DFT results

Within r²SCAN+rVV10 with HSE06 band edges, P3121 BaZnO2(10-10) on P42/mnm MgH2(100) is found to have a valence-band offset (BaZnO2 minus MgH2) of 0.47 eV and a conduction-band offset (BaZnO2 minus MgH2) of -0.43 eV. Within r²SCAN+rVV10 with HSE06 band edges, a Pt2Te3 (0001) (R-3m)/La2O2S (0001) (P-3m1) stack (remark: this method failed a lab check: a barrier's change between two metals on one substrate) is found to have an electron Schottky barrier of 2.76 eV and a hole Schottky barrier of 1.32 eV. Ga in contact with Si (001) was studied in r²SCAN, where its interfacial energy equals 0.93 J m-2. Within r²SCAN+rVV10, TiW (111) (Fd-3m) [bcc (111)] deposited on Cu2WS4 (001) (I-42m) is found to have a shortest film–substrate distance of 2.31 Å and an interfacial dipole energy of -1.08 eV.